First-principles data

| Crystal | Case | Theory | Remark | Result |
|---|---|---|---|---|
| exchange reaction ZrCl4(g) + Al(C2H5)3(g) → Zr(C2H5)Cl3(g) + Al(C2H5)2Cl(g) | - | collision-limit rate theory on ωB97M-V//ωB97X-D3(BJ) | not checked against measurements; no saddle was found, and the real rate may be far lower | log10 of an upper limit on the reaction probability per collision at 100 °C in the high-pressure limit -0.1; log10 of an upper limit on the reaction probability per collision at 200 °C in the high-pressure limit -0.1; log10 of an upper limit on the reaction probability per collision at 300 °C in the high-pressure limit -0.1 |
| gas-phase protolysis Cu(hfac)(vtms) + CH3OH → Cu(CH3O)(vtms) + Hhfac | Hhfac: hexafluoroacetylacetone (enol), hfac: hexafluoroacetylacetonate, vtms: vinyltrimethylsilane, SiC5H12 | collision-limit rate theory on ωB97M-V//ωB97X-D3(BJ) | this method missed its lab check on rates; no saddle was found, and the real rate may be far lower | log10 of an upper limit on the reaction probability per collision at 100 °C in the high-pressure limit -18.3; log10 of an upper limit on the reaction probability per collision at 200 °C in the high-pressure limit -14.1; log10 of an upper limit on the reaction probability per collision at 300 °C in the high-pressure limit -11.4; log10 of an upper limit on the reaction probability per collision at 400 °C in the high-pressure limit -9.5 |
| the gas-phase protolysis In(OH)F2 + H2O → In(OH)2F + HF | - | collision-limit rate theory on ωB97M-V//ωB97X-D3(BJ) | this method missed its lab check on rates; no saddle was found, and the real rate may be far lower | log10 of an upper limit on the reaction probability per collision at 100 °C in the high-pressure limit -3.9; log10 of an upper limit on the reaction probability per collision at 200 °C in the high-pressure limit -3.2; log10 of an upper limit on the reaction probability per collision at 300 °C in the high-pressure limit -2.8; log10 of an upper limit on the reaction probability per collision at 400 °C in the high-pressure limit -2.4 |
| In(NH2)Cl2 + NH3 → In(NH2)2Cl + HCl (gas-phase protonolysis) | - | collision-limit rate theory on ωB97M-V//ωB97X-D3(BJ) | this method missed its lab check on rates; no saddle was found, and the real rate may be far lower | log10 of an upper limit on the reaction probability per collision at 100 °C in the high-pressure limit -13.8; log10 of an upper limit on the reaction probability per collision at 200 °C in the high-pressure limit -10.9; log10 of an upper limit on the reaction probability per collision at 300 °C in the high-pressure limit -9.0; log10 of an upper limit on the reaction probability per collision at 400 °C in the high-pressure limit -7.6 |
| exchange reaction Hf(CH3)3F(g) + Al(CH3)3(g) → Hf(CH3)4(g) + Al(CH3)2F(g) | - | collision-limit rate theory on ωB97M-V//ωB97X-D3(BJ) | not checked against measurements; no saddle was found, and the real rate may be far lower | log10 of an upper limit on the reaction probability per collision at 100 °C in the high-pressure limit -5.9; log10 of an upper limit on the reaction probability per collision at 200 °C in the high-pressure limit -4.6; log10 of an upper limit on the reaction probability per collision at 300 °C in the high-pressure limit -3.8; log10 of an upper limit on the reaction probability per collision at 400 °C in the high-pressure limit -3.3 |
| protonolysis reaction ScBr3 + (CH3)3CNH2 → Sc((CH3)3CNH)Br2 + HBr in the gas phase | - | collision-limit rate theory on ωB97M-V//ωB97X-D3(BJ) | this method missed its lab check on rates; no saddle was found, and the real rate may be far lower; the pair may be trapped as a complex | log10 of an upper limit on the reaction probability per collision at 100 °C in the high-pressure limit -12.3; log10 of an upper limit on the reaction probability per collision at 200 °C in the high-pressure limit -10.0; log10 of an upper limit on the reaction probability per collision at 300 °C in the high-pressure limit -8.5; log10 of an upper limit on the reaction probability per collision at 400 °C in the high-pressure limit -7.4 |
| InF3 + H2O2 → In(OOH)F2 + HF (gas-phase protonolysis) | - | collision-limit rate theory on ωB97M-V//ωB97X-D3(BJ) | this method missed its lab check on rates; no saddle was found, and the real rate may be far lower | log10 of an upper limit on the reaction probability per collision at 100 °C in the high-pressure limit -3.4; log10 of an upper limit on the reaction probability per collision at 200 °C in the high-pressure limit -2.7; log10 of an upper limit on the reaction probability per collision at 300 °C in the high-pressure limit -2.3; log10 of an upper limit on the reaction probability per collision at 400 °C in the high-pressure limit -1.9 |
| HfI4 + SiF2 → Hf(SiF2I)I3 (insertion, gas phase) | - | collision-limit rate theory on ωB97M-V//ωB97X-D3(BJ) | this method missed its lab check on rates; no saddle was found, and the real rate may be far lower; may be far slower at low pressure; the bond is only partly broken in the product | log10 of an upper limit on the reaction probability per collision at 100 °C in the high-pressure limit -0.6; log10 of an upper limit on the reaction probability per collision at 200 °C in the high-pressure limit -1.3; log10 of an upper limit on the reaction probability per collision at 300 °C in the high-pressure limit -1.8; log10 of an upper limit on the reaction probability per collision at 400 °C in the high-pressure limit -2.1 |